Simulation summary

## PbAl2TiO6 (R32, No. 155), at 6 GPa
r²SCAN+rVV10 results
orientationally averaged effective hole mass (harmonic average): 1.369 mₑ

## Cu, -1% isotropic strain within the (001) plane
GGA-PBE results
⟨v_F⟩: 10.88 10⁵ m/s
energy difference ΔE with respect to the unstrained lattice: 1.137 meV atom⁻¹
mean in-plane normal stress in the tension-positive convention: -1.431 GPa

## LaYO3 (P3m1, No. 156)
GW (G0W0@PBE) results
calculated energy band gap: 5.91 eV

## CdZn3Se2Te2 (Pm, No. 6)
DFT-LDA results
remark: doubtful
orientationally averaged effective hole mass (harmonic average): 0.469 mₑ